Crystal	Symmetry	Case	Theory	Remark	Result
vanadium aluminium carbide MAX phase	-	Zr replacing vanadium (Zr_V), 1 in 16	AM05	-	N(E) within ~0.4 eV of E_F 0.546 states/eV per atom
Sr2LaTaO6	P21/c	neutral Sr vacancy (V_Sr), 40-atom cell	MGGAC	-	net magnetic moment of the simulation cell (spin only) 0.013 Bohr magnetons; maximum site-projected spin moment 0.004 Bohr magnetons
Co2ZnSi(110) surface	P4/mmm	15.2 Å film	DFT-LDA	-	N(E) within ~0.2 eV of E_F 0.665 states/eV per atom
HfZrN2	P-6m2	C replacing N (C_N), 25% C	r2SCAN meta-GGA	-	N(E) within ~0.4 eV of E_F 0.244 states/eV per atom
MgInBi	Pnma	neutral Bi-on-In antisite (Bi_In), 24-atom cell, from the pure elements	r²SCAN+SOC	doubtful: it includes the strain energy of another functional's geometry	formation enthalpy 0.54 eV
Ba3SrAu8Al4Sn4	I4mm	-	GGA-PBEsol	-	average volume per atom 23.4 Å^3/atom
Pb3Sn2S4Se	I4mm	(100) surface, 8.3 Å film	HSE06 hybrid DFT	-	conduction band minimum below the vacuum level 3.25 eV
H2Cd2O3	-	neutral H vacancy in a sheet, 28-atom cell, from the pure elements	r²SCAN+D4	-	formation enthalpy 2.86 eV
YHfCoAs2	P63mc	neutral As vacancy (V_As) (3-fold site), 30-atom cell	HSE06 hybrid DFT	-	calculated electronic gap between occupied and empty levels 0.000 eV
BaMg2As2	I4/mmm	(100) surface, 12.9 Å film	HSE06 hybrid DFT	-	average nearest-neighbor distance 2.749 Å; vertical distance between the film's topmost and bottommost nuclei 11.15 Å; smallest interatomic separation 2.509 Å
Pt2ZnGa2(100) surface	P4/mbm	6.9 Å film	r²SCAN+SOC	-	E_vac − E_F 4.74 eV
Hf3ZrFe4Cu2	P1	-	r2SCAN meta-GGA	-	average volume per atom 15.1 Å^3/atom
ZnN6	P1	neutral interstitial Ag atom (Ag_i), 28-atom cell	HSE06 hybrid DFT	-	calculated maximum gap around the Fermi energy 1.747 eV; calculated electronic gap between occupied and empty levels 1.377 eV; net magnetic moment of the simulation cell (spin only) 1 Bohr magnetons; maximum site-projected spin moment 0.196 Bohr magnetons
Au2ZnAt4(101) surface	I-42m	5.7 Å film	GGA-PBEsol	-	surface formation energy 0.04 J/m2
CaY2Se4(110) surface	Imma	14.5 Å film	r²SCAN+rVV10	-	conduction band minimum below the vacuum level 3.59 eV
pyrite platinum dinitride	-	Ni replacing Pt (Ni_Pt), 1 in 16	GGA-PBEsol	-	energy of substitution 0.15 eV
Sn3Ge3STe5	P1	neutral Ge vacancy (V_Ge) (next to 2 S and 4 Te), 24-atom cell, from the pure elements	r2SCAN meta-GGA	doubtful: it includes the strain energy of another functional's geometry	formation enthalpy -0.24 eV
Nb3Al2C	P4132	F replacing C (F_C), 1 in 4	GGA-PBEsol	-	energy of substitution -0.38 eV
WMoGe2Si2(010) surface	Amm2	9.2 Å film	GGA-PBEsol	-	surface formation energy 2.17 J/m2
Zr2PbC MAX phase	-	neutral C vacancy (V_C), 32-atom cell	DFT-LDA	-	N(E) within ~0.4 eV of E_F 0.502 states/eV per atom
In7RuSb8	Fmm2	close pair	HSE06 hybrid DFT	doubtful	calculated maximum gap around the Fermi energy 0.520 eV; calculated electronic gap between occupied and empty levels 0.520 eV
CsAuH3	I4/mmm	-	r2SCAN meta-GGA	-	ΔH_f -0.26 eV/atom
NbVCrCo	I4/mmm	-	GGA-PBEsol	-	ΔH_f -0.04 eV/atom
L21 YAu2In(110) surface	-	4.9 Å film	HSE06 hybrid DFT	-	calculated band-gap energy 0.00 eV